With r²SCAN, we obtain for ReSi (P213) a plasmonic figure of merit −ε′/ε″ at 800 nm of 0.00, an optical reflectivity at a wavelength of 800 nm of 41 % and a visible light transmission (VLT) at 10 nm film thickness of 27 %.